Calculated properties

We ran DD-r2SCAN on a C interstitial defect in monoclinic hafnium oxide (P2₁/c) (net magnetization 0 μB (q = +2), 1 μB (q = +1)) and found that its generalized coordinate change ΔQ, charge states +2/+1 is 2.65 amu^½ Å and its ΔR_max between charge states +2 and +1 is 0.16 angstrom.